{"compound": "gaseous Mn(EtCp)2⁺", "system": "triplet, cation of: bis(ethylcyclopentadienyl)manganese", "method": "B2GP-PLYP-D3(BJ)//ωB97X-D3(BJ)", "electronic energy of the quintet relative to the triplet [eV]": 0.83}
{"compound": "H-covered Si(110) with one adatom bound to each topmost Si", "system": "etch step (*Si)(*SiH)2SiH + HBr(g) → (*Si)(*SiH)2SiBr + H2(g) (HBr replacing H), computational cell spanning 1.25 nm² in the surface plane", "method": "r2SCAN+rVV10", "remark": "its k-points omit Γ, so the gap may be too wide", "lowest unoccupied level of the slab (after the step, with any gaseous product gone, relative to vacuum) [eV]": -3.39}
{"compound": "isolated neutral Lu–Bi atom pair", "system": "lowest-energy state found, with respect to the isolated atoms", "method": "scalar-relativistic CCSD(T)", "remark": "not checked against measurements; lacks spin-orbit coupling, which matters here", "interaction energy (2 Å apart) [eV]": 4.285, "interaction energy (2.2 Å apart) [eV]": 0.345, "interaction energy (2.4 Å apart) [eV]": -1.386, "interaction energy (2.6 Å apart) [eV]": -1.929}
{"compound": "freestanding (-111)-oriented monoclinic HfO2 (P21/c) thin film with a thickness of 5 cation layers", "system": "with 6 adsorbed H2O per face in a 44 Å² surface unit cell", "method": "LDA on r2SCAN+rVV10 geometries", "remark": "not checked against measurements", "energy relative to the bulk monoclinic (P21/c) phase and free H2O at 0 K [meV per cation]": -450.5}
{"compound": "amorphous SiO2 with 2.1 OSiMe3 and 2.1 OH per nm²", "method": "PBEsol ΔSCF on r2SCAN+rVV10 geometries", "remark": "its lab check passed, but had no case like this; one small patch, and a learned potential made the glass; the surface is metastable, as it has a lower form", "core-level Si 2p3/2 binding energy (interior line, about 7 Å deep, from the vacuum level, calibrated to one measured line) [eV]": 108.13, "core-level O 1s binding energy (interior line, about 7 Å deep, from the vacuum level, calibrated to one measured line) [eV]": 537.54}
{"compound": "the reaction 2/3 Ru3(CO)12(g) + Si3H8(g) → Ru2Si3(s) + 8 CO(g) + 4 H2(g)", "method": "optB88-vdW//rev-vdW-DF2", "remark": "this method missed its lab check, putting depositions too far uphill", "electronic reaction energy [eV]": 3.04, "reaction free energy with each gas at 1 bar (200 °C) [eV]": -3.98, "reaction free energy with each gas at 1 bar (300 °C) [eV]": -5.30, "reaction free energy with each gas at 1 bar (400 °C) [eV]": -6.62}
{"compound": "near-interface V_O at Si(001)/SiO2, interface model 2", "system": "1.4 Å into the amorphous SiO2 from interface 1, total charge 0, reaction: Si-Si + H2O → Si-OH + H-Si", "method": "r2SCAN + transition-state theory with a kT/h prefactor", "remark": "one path at one site in one model; not checked against measurements", "log10 of the zero-point-corrected reverse rate per second (at 125 °C)": -16.4, "log10 of the zero-point-corrected reverse rate per second (at 400 °C)": -4.2}
{"compound": "formation of CCC* and adsorbed atomic carbon from CCCC* on Ru/Si-terminated RuSi(110) (structure type CsCl)", "method": "r2SCAN+rVV10//rev-vdW-DF2", "remark": "not checked against measurements; the surface itself rearranges", "reaction energy (each species adsorbed separately) [eV]": -0.09}
{"compound": "isolated neutral Mo–Pt atom pair", "system": "lowest state found, V(r)/(Z_1Z_2e²/4πε_0r)", "method": "scalar-relativistic r2SCAN", "remark": "not checked against measurements; lacks spin-orbit coupling, which matters here", "screening function (1.1 Å apart)": 0.00348, "screening function (1.2 Å apart)": 0.00233, "screening function (1.3 Å apart)": 0.00153, "screening function (1.4 Å apart)": 0.000986, "screening function (1.5 Å apart)": 0.000609, "screening function (1.6 Å apart)": 0.000354}
{"compound": "4H-silicon carbide", "system": "carbon divacancy (Vac_C–Vac_C), 4H polytype, charge +1, spin 1/2, on the hexagonal site of C and the quasi-cubic site of C, about Cs symmetry, nucleus: Si with 4 C at 1.88 to 1.90 Å, 3.05 Å from the atom with the most spin, mean of 2 alike", "method": "DD-PBE0 on HSE06 geometries", "remark": "the isotropic part lacks core polarization", "isotropic ²⁹Si hyperfine coupling a [MHz]": -19.7, "axial ²⁹Si hyperfine coupling b (A∥ = a + 2b) [MHz]": -2.43}
{"compound": "amorphous oxide of In and Ga in the atomic ratio 1:2", "system": "O atom (bonded to 3 Ga at 1.82 to 1.96 Å), defect-free, melt-quenched sample 1", "method": "LAK on r2SCAN geometries", "remark": "such values missed their lab check; a learned potential made the glass", "quadrupole coupling C_Q of ¹⁷O [MHz]": 4.37}
{"compound": "interstitial H near the interface of nitrided SiO2 on 4H-SiC(11-20)", "system": "5.3 Å into the 4H-SiC from interface 2, bonded to 1 C + 1 Si at charge +1, bonded to 4 Si at charge -1", "method": "r²SCAN", "remark": "one site in one model; a metastable level in HSE06; the same calculation in HSE06 missed its lab check", "transition level above valence band of 4H-SiC (+1/0) [eV]": 1.97}
{"compound": "bare Pt(111) slab", "system": "Cl atom (in Cl2MoO; bonded to Mo; one of 2 alike) of the adsorbed product of the step MoO2Cl2 → MoOCl2* + O*, surface coverage 0.94 nm⁻²", "method": "PBEsol ΔSCF on r2SCAN+rVV10 geometries", "remark": "its lab check passed, but had no case like this; the program warned about the relaxation's electronic state; the product may have lower forms", "core-level Cl 2p3/2 binding energy (from the Fermi level, calibrated to one measured line) [eV]": 197.98}
{"compound": "a-In–Ga–Zn–O with cation ratio In:Ga:Zn = 1:1:2", "system": "Zn atom (bonded to 5 O; 3.52 Å from the defect) at an O vacancy holding one H (charge +1; as H on metal; the missing O was bonded to 2 In and 2 Zn; nearest metals Zn at 1.9 Å, In at 2.1 Å, In at 2.5 Å, Zn at 3.0 Å and Ga at 3.4 Å)", "method": "LAK on r2SCAN geometries", "remark": "such values missed their lab check; a learned potential made the glass", "quadrupole coupling C_Q of ⁶⁷Zn [MHz]": 14.8}
{"compound": "quartz-type germania", "system": "germanium vacancy defect (Vac_Ge), charge -3, spin 1/2, about C1 symmetry, nucleus: O with 1 Ge at 1.77 Å, with the most spin", "method": "HSE", "remark": "this charge is never the stable one", "net p spin on the atom (in its PAW sphere) [electrons]": 0.747}
{"compound": "amorphous In-Zn oxide (In:Zn = 1:5)", "system": "H that isn't a hydroxyl's at interstitial H (charge 0; with a neutral H atom or a hole on O)", "method": "HSE06 on r2SCAN geometries", "remark": "a learned potential made the glass; such forms are almost never the stable ones; some sites aren't minima in HSE06; some sites ionize in HSE06", "isotropic ¹H hyperfine coupling (mean over 10 sites) [MHz]": 740, "isotropic ¹H hyperfine coupling (lowest of 10 sites) [MHz]": 412, "isotropic ¹H hyperfine coupling (highest of 10 sites) [MHz]": 991, "scatter (1σ) of the isotropic ¹H hyperfine coupling (over 10 sites) [MHz]": 165}
{"compound": "Sc-doped monoclinic ZrO2 (P21/c) with 6.25% of cation sites doped, charge-compensating O vacancies on 1.56% of O sites and uncompensated O vacancies on a further 1.56%", "system": "fully relaxed, single Zr30Sc2O62 SQS", "method": "DFT-LDA", "remark": "not checked against measurements", "shortest edge of the pseudocubic cell [Å]": 5.088, "middle edge of the pseudocubic cell [Å]": 5.170, "longest edge of the pseudocubic cell [Å]": 5.233}
{"compound": "Al(CH2CHCH2)(C2H5) adsorbed on RhAl(110) exposing both Al and Rh atoms", "method": "rev-vdW-DF2", "remark": "a bond is so stretched that an adsorbate may be little more than its pieces", "net Bader charge on the adsorbate [e]": 0.77, "work function change on adsorption (one adsorbate per 1.01 nm²) [eV]": -0.79, "highest harmonic wavenumber of the adsorbate [cm-1]": 3094}
{"compound": "Ta3P", "space_group": "P42/nbc, No. 133", "method": "rev-vdW-DF2", "highest phonon frequency, without LO-TO splitting [cm-1]": 386, "zero-point energy [eV/atom]": 0.034, "vibrational entropy at 298 K per mole of formula units [J/(mol K)]": 130.3}
{"compound": "reaction Ta(CH2)* → Ta* + CH2* on Si-terminated TaSi2(10-12)", "method": "RPBE//rev-vdW-DF2", "remark": "the barrier may be too low, as DFT didn't follow the whole path", "activation barrier from the adsorbed reactant [eV]": 1.34}
{"compound": "gas-phase dissociative ionization e⁻ + HfCpMe → HfCp + CH3⁺ + 2 e⁻", "method": "PBE0-D3(BJ)//ωB97X-D3(BJ)", "remark": "not checked against measurements", "thermochemical threshold energy at 0 K [eV]": 13.06}
{"compound": "otherwise Cl-passivated Ge(001)-2×1 surface", "system": "reaction H* + H* → H2(g) (recombinative desorption) at the two atoms of one dimer (Ge-H and Ge-H), cell cross-section 2.56 nm² parallel to the surface", "method": "r2SCAN+rVV10", "zero-point correction to the activation barrier [eV]": -0.13, "zero-point correction to the reaction energy (to the separated products) [eV]": -0.14}
{"compound": "bulk Y2O3", "space_group": "Ia-3", "system": "etch reaction 1/2 Y2O3(s) + 3 HCl(g) + CO(g) → YCl3(CO)(g) + 1.5 H2O(g)", "method": "r2SCAN+rVV10", "overall reaction energy per atom removed [eV]": 0.56}
{"compound": "hydroxylated α-Al2O3(0001) termination with 15.3 μ-OH/nm²", "system": "Cl atom (bonded to Si; accepting 2 H bonds from O; one of 2 alike) of intact adsorbed SiH2Cl2, surface coverage 0.73 nm⁻²", "method": "HSE06 ΔSCF on r2SCAN+rVV10 geometries", "remark": "not checked against measurements; a bond of the surface opens", "core-level Cl 2p3/2 binding-energy shift (relative to Cl bonded to Si in gaseous SiH2Cl2) [eV]": -3.68}
{"compound": "bare Rh(111) slab", "system": "Co atom (bonded to 5 C; one of 2 alike) of intact adsorbed dicobalt hexacarbonyl tert-butylacetylene, surface coverage 1.01 nm⁻²", "method": "r2SCAN ΔSCF on r2SCAN+rVV10 geometries", "remark": "not checked against measurements; at best metastable, as a reacted form is lower; less sure for a transition metal in a compound", "core-level Co 2p3/2 binding-energy shift (relative to Co bonded to 5 C and Co in gaseous CCTBA, after adding the adsorbate-free surface's work function) [eV]": -2.24, "initial-state part of the Co 2p3/2 shift (relative to Co bonded to 5 C and Co in gaseous CCTBA, after adding the adsorbate-free surface's work function) [eV]": 0.12, "final-state (screening) part of the Co 2p3/2 shift (relative to Co bonded to 5 C and Co in gaseous CCTBA, after adding the adsorbate-free surface's work function) [eV]": -2.36}
{"compound": "the reaction AlH(CH3)Cl* → AlHCl* + CH3* on Al-terminated Al3Ti(110)", "method": "harmonic transition-state theory on r2SCAN+rVV10//rev-vdW-DF2", "remark": "the same calculation in rev-vdW-DF2 missed its lab check on barriers; the saddle is mainly another motion than the bond's breaking", "log10 of the forward rate constant in s⁻¹ (200 °C)": 6.1, "log10 of the forward rate constant in s⁻¹ (300 °C)": 7.3, "log10 of the forward rate constant in s⁻¹ (400 °C)": 8.1, "log10 of the backward rate constant in s⁻¹ (300 °C, per site at unit coverages)": 10.9, "log10 of the reaction probability per collision from the gas (300 °C)": 0.0}
{"compound": "β-Si3N4(0001) surface with 6.0 NH2 and 6.0 NH groups per nm²", "system": "C atom (in C4H10AlO; bonded to 3 H and C; one of 2 alike) of the adsorbed product of the step N-H* + AlMe2(OiPr) → N-AlMe(OiPr)* + CH4, surface coverage 0.67 nm⁻²", "method": "r2SCAN ΔSCF on r2SCAN+rVV10 geometries", "remark": "its lab check passed, but had no case like this; the product may have lower forms", "core-level C 1s binding energy (from the vacuum level of the adsorbate-free surface, calibrated to one measured line) [eV]": 288.71}
{"compound": "amorphous AlOF", "system": "reaction Al* + F* + CH3OH(g) → Al(OCH3)* + HF(g) at a top Al atom (originally bonded to 4 F and 2 O), in a rebuilt form of the surface, 1.39 nm² cell", "method": "rev-vdW-DF2//r2SCAN+rVV10", "remark": "not checked against measurements; one site of one small amorphous model", "reaction energy of the ligand's uptake [eV]": 0.06}
{"compound": "a-In–Ga–Zn–O with cation ratio In:Ga:Zn = 10:1:1", "system": "60 In atoms, defect-free, melt-quenched sample 2", "method": "r2SCAN with semicore states", "remark": "such values missed their lab check, which had only other elements; a learned potential made the glass", "mean size of the quadrupole coupling C_Q of ¹¹⁵In (over all) [MHz]": 215, "mean size of the quadrupole coupling C_Q of ¹¹⁵In (over the 29 bonded to 5 O) [MHz]": 233, "mean size of the quadrupole coupling C_Q of ¹¹⁵In (over the 28 bonded to 6 O) [MHz]": 197}
{"compound": "the reaction H2* → 2 H* on Mo(110) precovered with 2.3 (Cp) per nm²", "system": "1.75 nm² cell", "method": "optB88-vdW//rev-vdW-DF2", "remark": "the same calculation in rev-vdW-DF2 missed its lab check on clean surfaces' barriers; the clean surface's value is doubtful; the clean surface's cell may differ in width", "energy of the transition state less that on the clean surface, both relative to the gas [eV]": -0.13}
{"compound": "CO on Ru(10-11)", "method": "detailed balance with unit sticking on RPBE//rev-vdW-DF2", "remark": "the same calculation in rev-vdW-DF2 missed its lab check on binding energies", "log10 of the desorption rate constant in s⁻¹ (200 °C)": -0.9, "log10 of the desorption rate constant in s⁻¹ (300 °C)": 2.0, "log10 of the desorption rate constant in s⁻¹ (400 °C)": 4.0}
{"compound": "Mn_4 adsorbed on NH-for-N substituted TiN(111) (the next N layer fully replaced by NH)", "system": "adsorbed without reacting with the surface", "method": "r2SCAN+rVV10", "remark": "this method missed its lab check; rests on an intact structure that is metastable against reacting with the surface; an idealized termination", "energy of the heaped or upright form less the flat-lying form [eV]": -0.02}